Calculated properties

Within GGA-PBEsol, Mg6In2N (space group Fm-3m) is found to have a mean atomic volume of 19 Å3/atom.
Within r²SCAN, GaB3As3Sb (space group P3m1) is found to have a mean atomic volume of 17 Å3/atom.
Within LDA, La2YCu3O6 (space group C2/m) is found to have a mean atomic volume of 17 Å3/atom.
Within r2SCAN+rVV10+SOC, Al4NP2As (space group Pmm2) is found to have a mean atomic volume of 18 Å3/atom.
Nb2IrPd (space group P4/mmm) was studied in SevenNet-0 (machine-learned potential), where its mean atomic volume equals 16 Å3/atom.
MgY2Ag (space group Fm-3m) was studied in r²SCAN, where its mean atomic volume equals 26 Å3/atom.
Within PET-OMAD-S (machine-learned potential), InAl5PAs5 (space group Pmm2) (at 8 gigapascals) is found to have a mean atomic volume of 21 Å3/atom.
AgCd2InS4 (space group I-42m) (at 6 gigapascals) was studied in HSE, where its mean atomic volume equals 23 Å3/atom.